Computed values

[DFT-HSE06] Gd3 Mg1 O1 (space group R-3m): maximum spin magnetic moment on a single atom = 7.112 μ_B
[WC] (110)-oriented Br2 Cs1 surface (space group I4/mmm), 6.9 Å thick film: EA = 3.42 eV